First-principles data

formula	space group	case	functional	remark	ΔE$_{f}$ relative to the most stable F site (Ti-rich limit set by E$_{f}$ = 0 for a native defect) [eV]	ΔE$_{f}$ relative to the most stable F site (Si-rich limit set by E$_{f}$ = 0 for a native defect) [eV]	E$_{f}$ − E$_{f}$,min for F sites at mid-range chemical potentials [eV]
titanium disilicide (TiSi$_{2}$)	Cmcm	F substituting for Si in an off-center position, Si 4c site with nearest-neighbor Si at 2.51 Å	r2SCAN meta-GGA	not checked against measurements	0.28	1.00	0.28